Y3AgCuAuTe6 in P3m1 by DFT-HSE06 → calculated E_gap 0.93 eV
BaTiO(BO3)F in P1 by DD-r2SCANH with spin-orbit coupling → calculated E_gap 6.69 eV